| Formula | Space group | Case | Theory | Result |
|---|---|---|---|---|
| orthorhombic CaH2 | - | (100) face, outermost layer H, subsurface H and Ca, from the bulk band edges | DFT-HSE06 | electron affinity (EA) 1.84 eV |
| KZn2(BO3)Cl2 | R32 | missing Cl atom | r2SCAN with HSE06 band edges | charge-state transition level (+1/0) referenced to the VBM 3.96 eV; charge-state transition level (+1/0) under the CBM 1.63 eV; charge-state transition level (0/-1) referenced to the VBM 4.60 eV; charge-state transition level (0/-1) under the CBM 0.99 eV |
| Ag2CuAsO4 | P1 | Sr incorporated on the Ag sublattice, site 1a at 0.17 0.75 0.53 | DFT-HSE06 | charge-state transition level (+1/0) referenced to the VBM 0.99 eV; charge-state transition level (+1/0) under the CBM 0.11 eV |
| AgMgGaSe3 | Cm | Ag on Mg's site, in the growth that favours it most | r2SCAN+rVV10 with HSE06 band edges | ΔHf (EF = E_VBM + Eg/2) 0.06 eV |
| TlTaS3 | Pnma | W incorporated on the Ta sublattice, in the growth that favours it most | r2SCAN with HSE06 band edges | ΔHf (EF = E_VBM + Eg/2) 0.91 eV |
| Mg2TeS | P3m1 | F on Te's site | r2SCAN+rVV10 with HSE06 band edges | charge-state transition level (+1/-1) referenced to the VBM 2.17 eV; charge-state transition level (+1/-1) under the CBM 0.23 eV |
| CaMn(CO3)2 | R-3 | neutral missing C atom, C-rich | r2SCAN+U | unrelaxed E_form 9.58 eV; variation of the total magnetic moment 2 μB |
| bixbyite In2O3 | Ia-3 | C on O's site next to Ti on In's site | DFT-HSE06 | binding energy for n-type limit, EF = Ec (energy released on pairing) 0.62 eV; binding energy for neutral defects (energy released on pairing) 0.62 eV |